Task: estimate the HSE06 ΔSCF on r2SCAN geometries result for a Zn atom (neighbours O at 1.90 and 1.96 Å; H at 1.55 Å; nearest metal Zn at 2.98 Å; 1.55 Å from the defect) at an O vacancy holding two H (charge 0; as two H on metals; the missing O was bonded to 3 In and 1 Ga; nearest metals Ga at 1.9 Å, In at 2.3 Å, In at 2.4 Å, In at 2.8 Å and Zn at 3.3 Å) in low-density amorphous InGaZnO4 (5.53 g/cm³) (remark: not checked against measurements; a learned potential made the glass; includes a lasting rearrangement of the glass).
Answer: core-level Zn 2p binding-energy shift (relative to its element's mean in the defect-free film) 0.46 eV